Computed values

Ga2Cu2ScY in #164, at 6 GPa
functional: DFT (PBEsol)
lowest optical-branch frequency at the BZ center (negative for an imaginary mode): 90.89 cm^-1

SbAsO4 in I41/a
functional: SevenNet-l3i5 (machine-learned potential)
lowest optical-branch frequency at the BZ center (negative for an imaginary mode): -90.02 cm^-1

Li2MgSiTe4 in #121
functional: hybrid DFT (HSE06)
lowest optical-branch frequency at the BZ center (negative for an imaginary mode): 51.14 cm^-1

Be4Te3Se in Amm2, +2% biaxial strain in the (010) plane
functional: HISS
lowest optical-branch frequency at the BZ center (negative for an imaginary mode): 33.60 cm^-1

In2O3 in P63/mmc, at 4 GPa
functional: BLYP
lowest optical-branch frequency at the BZ center (negative for an imaginary mode): 44.78 cm^-1

Cd3Zn2SSe4 in #44
functional: PET-OMat-S (machine-learned potential)
lowest optical-branch frequency at the BZ center (negative for an imaginary mode): 37.45 cm^-1

TlNiMg4 in #97
functional: DFT (r2SCAN)
lowest optical-branch frequency at the BZ center (negative for an imaginary mode): 71.72 cm^-1

AgLa2Sr in #99
functional: PET-OMat-S (machine-learned potential)
lowest optical-branch frequency at the BZ center (negative for an imaginary mode): 54.88 cm^-1